DFT results

Within hybrid DFT (HSE06), Ge6SSeTe4 (P3m1) (-3% biaxial strain in the (0001) plane) (remark: doubtful: so small a gap may close between the k-points) is found to have a calculated electronic band gap of 0.1 eV.

In7Zn2 (P-31m) was studied in hybrid DFT (HSE06), where its calculated electronic band gap equals 0.0 eV.

Within hybrid DFT (HSE06), OSb2Sr4 (No. 107) is found to have a calculated electronic band gap of 1.6 eV.

Within HSE12s, MgPb2I6 (C2/m) (-3% uniaxial strain along [010]) is found to have a calculated electronic band gap of 3.1 eV.

As6Ba2Ca3Sr (No. 155) was studied in HISS, where its calculated electronic band gap equals 0.8 eV.

CuPd5Ti2 (No. 139) (-3.6% biaxial strain in the (001) plane, other dimensions held) was studied in HSEsol, where its calculated electronic band gap equals 0.0 eV.

WVTe4 (P-6m2) was studied in r²SCAN0, where its calculated electronic band gap equals 1.1 eV.

Within HSE12s, Cl2CuNNa4 (No. 71) is found to have a calculated electronic band gap of 1.1 eV.

Ge2Mo3V3 (No. 155) was studied in hybrid DFT (HSE06), where its calculated electronic band gap equals 0.0 eV.

MgSrZnN2 (I4mm) was studied in hybrid DFT (HSE06), where its calculated electronic band gap equals 0.8 eV.

Within hybrid DFT (HSE06), W6GeSi2 (P-62m) (on the lattice of Ti6GeSi2) is found to have a calculated electronic band gap of 0.0 eV.

Within DFT (PBEsol), GePdTi (No. 189) (+1% uniaxial strain along [11-20]) is found to have a calculated electronic band gap of 0.0 eV.

NiCu (Pmmn) was studied in MVS, where its calculated electronic band gap equals 0.0 eV.

GaMoN2 (No. 156) was studied in hybrid DFT (HSE06), where its calculated electronic band gap equals 0.0 eV.

Heusler Fe2MnSi (-1.6% biaxial strain in the (110) plane) was studied in PBEsol+DMFT, where its calculated electronic band gap equals 0.0 eV.

Lu2CuAl3 (P3m1) was studied in SG4, where its calculated electronic band gap equals 0.0 eV.

Within r²SCAN0, Ga3AlPAs3 (R3m) (on the lattice of In3AlPAs3) is found to have a calculated electronic band gap of 1.5 eV.

Within HSE12s, Co5Nb (No. 65) (on the lattice of NbIr5) is found to have a calculated electronic band gap of 0.0 eV.

Ba2Bi2O2S3 (No. 12) (-0.75% biaxial strain in the (100) plane) was studied in r²SCAN+D3(BJ), where its calculated electronic band gap equals 2.0 eV.

Within hybrid DFT (HSE06), AuCsMgTe2 (No. 67) is found to have a calculated electronic band gap of 2.9 eV.

Within r²SCAN0, CsKPt3Se4 (Fmm2) is found to have a calculated electronic band gap of 3.0 eV.

BrClILi3 (No. 9) (+0.75% biaxial strain in the (100) plane) was studied in DFT (PBEsol), where its calculated electronic band gap equals 4.3 eV.

TiSi2-type titanium digermanide (+1% biaxial strain in the (001) plane) was studied in DFT (PBEsol), where its calculated electronic band gap equals 0.0 eV. As measured, unstrained TiGe2 (Fddd) has a band gap of 0 eV (metallic, no gap).

Ag7Sn (No. 225) (+1.5% biaxial strain in the (111) plane) was studied in WC, where its calculated electronic band gap equals 0.0 eV.

cubic FeSbV (+1% uniaxial strain along [001]) was studied in WC, where its calculated electronic band gap equals 0.3 eV.

CaPPd2Si (No. 107) was studied in hybrid DFT (HSE06), where its calculated electronic band gap equals 0.0 eV.

Within DFT (r2SCAN), CaSiZn (No. 194) is found to have a calculated electronic band gap of 0.0 eV.

Within DFT (r2SCAN), CaC2-type barium peroxide (+1.5% shear strain between [001] and [110]) is found to have a calculated electronic band gap of 2.7 eV.

Within DFT (LDA), BeCdGe2P4 (No. 82) is found to have a calculated electronic band gap of 0.9 eV.

Within hybrid DFT (HSE06), CsKSSb2Se3 (No. 1) (-1.5% biaxial strain in the (001) plane) is found to have a calculated electronic band gap of 2.3 eV.

Within HISS+SOC, InRu3Ti2 (No. 123) is found to have a calculated electronic band gap of 0.0 eV.

Within optB86b-vdW, Al2Li2SeTe3 (No. 156) (on the lattice of In2Al2SeTe3) is found to have a calculated electronic band gap of 0.0 eV.